Simulation summary

Q: What does transition-state theory on r2SCAN+rVV10 give for the reaction O-[C5H13O2Si]* + Ru(EtCp)2 → O-Ru(EtCp)* + [C5H13O2Si]EtCp (Ru(EtCp)2 = bis(ethylcyclopentadienyl)ruthenium) at a full inhibitor layer of trimethoxy(propyl)silane (bound by Si(nPr)(OMe)3 + H* → SiC5H13O2* + CH4O; 1.8 per nm²) on O-terminated TiN(111) with 1 ML O on the sites of the next N layer and H on 1/3 of the O atoms (1.62 nm² supercell, gas pressure 10 Pa) (remark: not checked against measurements; a surface atom is drawn up, over an unknown barrier; from a constrained structure, not a true saddle; other bonds change too; with estimated vibrations)?
A: The log10 of the prefactor of the reaction from the adsorbed state in s⁻¹ (250 °C) is 13.5 and the log10 of the rate constant of the reaction from the adsorbed state in s⁻¹ (250 °C) is -45.9.

Task: estimate the transition-state theory on r2SCAN+rVV10 result for the reaction [C7H5O]* + HfCp(NMe2)3 → NMe2* + [C7H5O]Hf(C5H5)(NMe2)2* (HfCp(NMe2)3 = (cyclopentadienyl)tris(dimethylamido)hafnium) at a full inhibitor layer of benzaldehyde (bound by benzaldehyde → C7H5O* + ½ H2; 2.0 per nm²) on bare W(110) surface (1.48 nm² supercell, gas pressure 10 Pa) (remark: not checked against measurements; with estimated vibrations).
Answer: log10 of the prefactor of the reaction from the adsorbed state in s⁻¹ (250 °C) 8.2 and log10 of the rate constant of the reaction from the adsorbed state in s⁻¹ (250 °C) -6.9

Task: estimate the transition-state theory on r2SCAN+rVV10 result for the reaction O-[C4H12NSi]* + Hf(OtBu)4 → O-Hf(OtBu)3* + [C4H12NSi]OtBu (Hf(OtBu)4 = tetrakis(tert-butoxo)hafnium) at a full inhibitor layer of bis(dimethylamino)dimethylsilane (bound by SiMe2(NMe2)2 + H* → SiC4H12N* + C2H7N; 2.1 per nm²) on amorphous SiO2 with 4.1 OH per nm² (1.45 nm² cell, gas at 10 Pa) (remark: not checked against measurements; crowded by its periodic images; one patch of a glass that a learned potential made; the slab has a lower form; with estimated vibrations).
Answer: log10 of the prefactor of the reaction from the adsorbed state in s⁻¹ (250 °C) 10.8 and log10 of the rate constant of the reaction from the adsorbed state in s⁻¹ (250 °C) -17.6

Task: estimate the transition-state theory on r2SCAN+rVV10 result for the reaction [C5H14NSi]* + RuCpEt(CO)2 → Et* + [C5H14NSi]Ru(C5H5)(CO)2* (RuCpEt(CO)2 = dicarbonyl(cyclopentadienyl)(ethyl)ruthenium) at a full inhibitor layer of (dimethylamino)trimethylsilane (bound by SiMe3(NMe2) → SiC5H14N* + ½ H2; 1.9 per nm²) on bare Ru(0001) surface (1.57 nm² supercell, gas pressure 10 Pa) (remark: not checked against measurements; from a constrained structure, not a true saddle; with estimated vibrations).
Answer: log10 of the prefactor of the reaction from the adsorbed state in s⁻¹ (250 °C) 11.0 and log10 of the rate constant of the reaction from the adsorbed state in s⁻¹ (250 °C) -20.2

Task: estimate the transition-state theory on r2SCAN+rVV10 result for the reaction MoO2Br2 → MoO2Br2* (in which the surface's Si-N bond parts) on NH2/NH-terminated amorphous Si3N4 (4.3 NH2/nm², 4.3 NH/nm²) (1.16 nm² supercell, gas pressure 10 Pa) (remark: this method missed its lab check on sticking probabilities; its edge-sharing tetrahedra may be unusually reactive; one patch of a glass that a learned potential made; the slab has a lower form; with estimated vibrations).
Answer: log10 of the prefactor of the reaction from the adsorbed state in s⁻¹ (250 °C) 13.7 and log10 of the rate constant of the reaction from the adsorbed state in s⁻¹ (250 °C) 2.4

Task: estimate the transition-state theory on r2SCAN+rVV10 result for the reaction [C6H6N]* + Hf(NMe2)4 → NMe2* + [C6H6N]Hf(NMe2)3 (Hf(NMe2)4 = tetrakis(dimethylamido)hafnium) at a full inhibitor layer of aniline (bound by aniline + OH* → C6H6N* + H2O; 4.3 per nm²), less one molecule per cell, on amorphous InGaZnO4 film surface with an areal OH density of 6.9/nm² (1.16 nm² supercell, gas pressure 10 Pa) (remark: not checked against measurements; may be too low, as electrons probably enter the slab's coarsely sampled conduction band; one patch of a glass that a learned potential made; the slab has a lower form; with estimated vibrations).
Answer: log10 of the prefactor of the reaction from the adsorbed state in s⁻¹ (250 °C) 8.9 and log10 of the rate constant of the reaction from the adsorbed state in s⁻¹ (250 °C) -15.5

Task: estimate the transition-state theory on r2SCAN+rVV10 result for the reaction [C5H7O2]* + Ru(tmm)(CO)3 → [C5H7O2]Ru(tmm)(CO)2* + CO (Ru(tmm)(CO)3 = tricarbonyl(trimethylenemethane)ruthenium) at a full inhibitor layer of acetylacetone (enol) (bound by Hacac + OH* → C5H7O2* + H2O; 3.1 per nm²), less one molecule per cell, on amorphous Ta2O5 film surface with an areal OH density of 4.7/nm² (1.27 nm² supercell, gas pressure 10 Pa) (remark: not checked against measurements; one patch of a glass that a learned potential made; the slab has a lower form; with estimated vibrations).
Answer: log10 of the prefactor of the reaction from the adsorbed state in s⁻¹ (250 °C) 13.9 and log10 of the rate constant of the reaction from the adsorbed state in s⁻¹ (250 °C) -3.4

Q: What does transition-state theory on r2SCAN+rVV10 give for the reaction HfCp2Me2 → Hf(C5H5)2Me* + Me* (HfCp2Me2 = bis(cyclopentadienyl)dimethylhafnium) on amorphous HfO2 film surface with an areal OH density of 6.7/nm² (1.19 nm² supercell, gas pressure 10 Pa) (remark: this method missed its lab check on sticking probabilities; a lower path may exist; one patch of a glass that a learned potential made; with estimated vibrations)?
A: The log10 of the prefactor of the reaction from the adsorbed state in s⁻¹ (250 °C) is 11.3 and the log10 of the rate constant of the reaction from the adsorbed state in s⁻¹ (250 °C) is -0.9.

Q: What does transition-state theory on r2SCAN+rVV10 give for the reaction Hf(NMe2)4 → Hf(NMe2)3* + NMe2* (Hf(NMe2)4 = tetrakis(dimethylamido)hafnium) at a full inhibitor layer of methanesulfonic acid (bound by MeSO3H → CH3SO3* + ½ H2; 5.4 per nm²) on bare Cu(111) surface (1.48 nm² supercell, gas pressure 10 Pa) (remark: not checked against measurements; a lower path may exist; the inhibitors move aside, over an unknown barrier; the reference layer relaxed to a lower form; with estimated vibrations)?
A: The log10 of the prefactor of the reaction from the adsorbed state in s⁻¹ (250 °C) is 9.9 and the log10 of the rate constant of the reaction from the adsorbed state in s⁻¹ (250 °C) is -4.1.

Task: estimate the transition-state theory on r2SCAN+rVV10 result for the reaction Si-H* + MoO2Br2 → Si-(MoO2Br2·H)* on 2×1-reconstructed Si(100) with both atoms of each dimer terminated by one H apiece (1.18 nm² supercell, gas pressure 10 Pa) (remark: this method missed its lab check on sticking probabilities; with estimated vibrations).
Answer: log10 of the prefactor of the reaction from the adsorbed state in s⁻¹ (250 °C) 12.2 and log10 of the rate constant of the reaction from the adsorbed state in s⁻¹ (250 °C) 5.0

Task: estimate the transition-state theory on r2SCAN+rVV10 result for the reaction [C4H12NSi]* + Mo(C6H6)2 → [C4H12NSi]Mo(C6H6)* + C6H6 at a full inhibitor layer of bis(dimethylamino)dimethylsilane (bound by SiMe2(NMe2)2 + H* → SiC4H12N* + C2H7N; 1.8 per nm²), less one molecule per cell, on amorphous Al2O3 film surface with an areal OH density of 7.2/nm² (1.11 nm² supercell, gas pressure 10 Pa) (remark: not checked against measurements; an unconfirmed saddle; one patch of a glass that a learned potential made; the slab has a lower form; with estimated vibrations).
Answer: log10 of the prefactor of the reaction from the adsorbed state in s⁻¹ (250 °C) 13.5 and log10 of the rate constant of the reaction from the adsorbed state in s⁻¹ (250 °C) -15.1

Q: What does transition-state theory on r2SCAN+rVV10 give for the reaction MoO2Cl2 → MoO2Cl* + Cl* at a full inhibitor layer of hexanethiol (bound by HexSH → C6H13* + S* + ½ H2; 2.6 per nm²) on bare Mo(110) surface (1.54 nm² supercell, gas pressure 10 Pa) (remark: not checked against measurements; a higher saddle may lie on the way; from a constrained structure, not a true saddle; the inhibitors move aside, over an unknown barrier; with estimated vibrations)?
A: The log10 of the prefactor of the reaction from the adsorbed state in s⁻¹ (400 °C) is 13.2 and the log10 of the rate constant of the reaction from the adsorbed state in s⁻¹ (400 °C) is 11.0.